Computed values

- AlBiSe (space group P2₁/m, no. 11): r²SCAN+D3(BJ) theoretical lowest direct band-gap energy E_dir 0.999 eV
- ScTiIrNi (space group F-43m), (110) surface, 10.9 Å film: MACE-MPA-0 (machine-learned potential) surface energy γ 1.38 J m⁻²
- NbCo₅Al₄ (space group P4/mmm, no. 123), Cu-on-Co substitution (Cu(Co)) (site 2 of 3), 1 in every 20 substituted: PBEsol N(E) within ~0.4 eV of EF 0.500 states/eV per atom
- V3Mo3Sn2 (space group R32), neutral V vacancy, 32-atom cell, from the pure elements: PBEsol energy of formation 2.67 eV
- Ni₅Ge (space group Cmme, no. 67), (110)-oriented surface, 4.0 Å thick layer: AM05 theoretical electronic band gap 0.00 eV
- Rb₂KRhCl₆ (space group P3̄m1, no. 164), (101̄0)-oriented surface, 12.1 Å thick layer: r²SCAN+rVV10+SOC surface energy γ 0.16 J m⁻²
- Au₃GaAl₂ (space group P2₁/m, no. 11), neutral antisite Ga on the Al sublattice (Ga(Al)) (8-fold site), 24-atom supercell: r2SCAN mean radial shift ⟨Δr⟩ of the defect's first neighbours (negative if inward) 0.020 angstrom, maximum host-atom displacement 0.071 angstrom
- BaSr₃Sb₂O (space group I4mm, no. 107): BLYP+D3 theoretical electronic band gap 1.05 eV
- CdSn₄Te₅ (space group I4, no. 79), (110)-oriented surface, 13.9 Å thick layer: r2SCAN (remark: doubtful: it includes the strain energy of another functional's geometry) surface energy γ 0.26 J m⁻²
- SrCr₂As₂ (space group I4/mmm, no. 139), neutral vacant Cr site (Va(Cr)), pure-element reservoirs, 25-atom supercell: HSE06 (remark: not the ground state; doubtful: it includes the strain energy of another functional's geometry) energy of formation -0.34 eV
- Sr2CeO4 (space group Pbam), (010) surface, 5.1 Å film: HISS+SOC VBM depth below vacuum 5.51 eV
- YbAgIn2 (space group Cmcm): HSE06 N(E) within ~0.4 eV of EF 0.280 states/eV per atom
- CaY₂Au₃ (space group P4/mmm, no. 123), (101)-oriented surface, 10.1 Å thick layer: r²SCAN+SOC N(E) within ~0.2 eV of EF 0.712 states/eV per atom
- ordered Al₀.₂₅Ga₀.₇₅SF (space group P3m1, no. 156): r²SCAN+D3(BJ) formation energy per atom -1.81 eV atom⁻¹
- Cu₁₀Sn₅Te₁₄I (space group P1, no. 1): PBEsol (remark: doubtful: the average over energy may be far from the value at the Fermi level itself, and can even change the other way) N(E) within ~0.4 eV of EF 0.292 states/eV per atom
- W₄Rh₅Zn (space group P4/mmm, no. 123), (101)-oriented surface, 10.9 Å thick layer: HSE06 WF 4.23 eV
- B₃As₂Sb (space group I4̄m2, no. 119), Sn-on-As substitution (Sn(As)), 1 in every 10 substituted: PBEsol substitution energy 1.48 eV
- Sn₃Ge₃Si₅C (space group Cm, no. 8): r2SCAN cell volume per atom 22.2 Å^3/atom
- Hf₂Ni₂Sn (space group P4₂/mnm, no. 136), (100)-oriented surface, 10.5 Å thick layer: HISS WF 3.77 eV
- Hf6GeAs2 (space group P-62m), (10-10) surface, 12.4 Å film: r2SCAN surface energy γ 1.71 J m⁻²
- PtGaSi (space group P4/nmm, no. 129): r2SCAN N(E) within ~0.4 eV of EF 0.315 states/eV per atom
- HfSe₂, As-on-Se substitution (As(Se)) in a sheet, 1 in every 32 substituted: PBEsol (remark: doubtful) WF 5.62 eV
- TaRh₂Ni (space group P4/mmm, no. 123), neutral H at an interstitial site (Hᵢ), 32-atom supercell: vdW-DF-C09 N(E) within ~0.4 eV of EF 0.625 states/eV per atom
- Ba₂PdZn₃Ga₄ (space group P4̄m2, no. 115), neutral vacant Zn site (Va(Zn)) (4-fold site), 30-atom supercell: HSEsol N(E) within ~0.4 eV of EF 0.421 states/eV per atom